Calculated properties

SrMg₃Pd (space group Pm-3m) by DFT (r2SCAN) => unscreened plasma energy of free electrons 4.43 eV, lowest plasmon 9.75 eV, plasmonic quality −ε1/ε2 at 633 nm 0.12, sunlight absorbed by an opaque piece 42 %, daylight through a 10 nm film 33 %, mean interband ε2 from 800 to 2500 nm 12
Zn₂Ga₆Al₃ (space group R-3m) by DFT (r2SCAN) => mean Bader basin volume (Zn) 15.2 Å³, mean Bader basin volume (Ga) 18.7 Å³, mean Bader basin volume (Al) 13.6 Å³